Formula	Space group	Method	Result
Sb5Te4	P-3m1	r2SCAN+D4	ratio of the two largest principal plasma energies (smaller/larger) 1; integrated solar absorptance A_sol of an optically flat surface 19 %; imaginary part of the interband dielectric function averaged over 800–2500 nm 95.2
Zr2CN	P6_3/mmc	r2SCAN meta-GGA	ratio of the two largest principal plasma energies (smaller/larger) 1; integrated solar absorptance A_sol of an optically flat surface 53 %; T_vis (daylight, 10 nm thick film) 41 %; localised surface plasmon Q factor (−ε1/ε2) for 633 nm light 0.00; reflectivity R(λ = 633 nm) 39 %; reflectance difference between polarizations at 633 nm 15 points
Ta3Zn3N	Fd-3m	r2SCAN meta-GGA	ratio of the two largest principal plasma energies (smaller/larger) 1; integrated solar absorptance A_sol of an optically flat surface 46 %; T_vis (daylight, 200 nm thick film) 0.00 %; localised surface plasmon Q factor (−ε1/ε2) for 555 nm light 0.00; reflectivity R(λ = 555 nm) 46 %; reflectance difference between polarizations at 555 nm 0 points
Tm3Mg11	Immm	r2SCAN meta-GGA	ratio of the two largest principal plasma energies (smaller/larger) 0.91; integrated solar absorptance A_sol of an optically flat surface 29 %; T_vis (daylight, 200 nm thick film) 0.00 %; localised surface plasmon Q factor (−ε1/ε2) for 555 nm light 0.68; reflectivity R(λ = 555 nm) 65 %; reflectance difference between polarizations at 555 nm 7 points